First-principles data

Q: What does rev-vdW-DF2//r2SCAN+rVV10 give for AlN(10-10) (initially clean) + 2.2 HCl(ads) per nm² (surface area of 0.93 nm² per cell)?
A: The shift of the vacuum level from the unmodified surface (against the potential deep in the slab) is 0.92 eV.